First-principles data

We ran r2SCAN meta-GGA on Cu3Ga in Pm-3m (remark: without LO-TO splitting) and found that its top optical phonon is 232 cm⁻¹. When an isolated sheet of tin(IV) sulfide (SnS2) (+1% uniaxial strain along a shortest lattice vector) is calculated with MACE-MPA-0 (machine-learned potential) (remark: without LO-TO splitting), the top optical phonon is 317 cm⁻¹. We ran PET-MAD-S 1.6 (machine-learned potential) on an isolated sheet of ordered Hf0.5Zr0.5Se2 (remark: without LO-TO splitting) and found that its top optical phonon is 245 cm⁻¹. We ran MACE-MPA-0 (machine-learned potential) on Mn2CoCuSb2 in P-4m2 (remark: without LO-TO splitting) and found that its top optical phonon is 218 cm⁻¹. When Ta2WN3 in #174 is calculated with MACE-MPA-0 (machine-learned potential) (remark: without LO-TO splitting), the top optical phonon is 455 cm⁻¹. We ran EAM (force field) on ruthenium metal (Ru) (+1% biaxial strain in the (0001) plane, other dimensions held) (remark: without LO-TO splitting) and found that its top optical phonon is 328 cm⁻¹. When CsAg2I3 in Cmcm is calculated with SevenNet-0 (machine-learned potential) (remark: without LO-TO splitting), the top optical phonon is 118 cm⁻¹. When NaTl-type LiZn in #227 is calculated with MACE-MPA-0 (machine-learned potential) (remark: without LO-TO splitting), the top optical phonon is 386 cm⁻¹. When VBiAl2O6 in #146 is calculated with PET-OMat-S (machine-learned potential) (remark: without LO-TO splitting), the top optical phonon is 681 cm⁻¹. We ran PET-OMAD-S (machine-learned potential) on YSc2GaN4 in I4/mmm (remark: without LO-TO splitting) and found that its top optical phonon is 522 cm⁻¹. We ran r²SCAN+rVV10 on Ba2LaTaO6 in #148 (remark: without LO-TO splitting) and found that its top optical phonon is 793 cm⁻¹. We ran PET-OMat-S (machine-learned potential) on TiRu in #129 (remark: without LO-TO splitting) and found that its top optical phonon is 282 cm⁻¹.